First-principles data

compound & symmetry & system & method & result \\
\hline
Ga2PSb & No. 122 & - & DFT-PBEsol & Debye temperature derived from elastic moduli 325.5 K \\
SrHgO2 & R-3m & +1.5% biaxial strain in the (0001) plane & DFT (LDA) & calculated electronic band gap 2.2 eV \\